Nb2CN (R-3m) was studied in LDA (VWN), where its DOS within ~0.4 eV of E_F equals 0.327 states/eV per atom.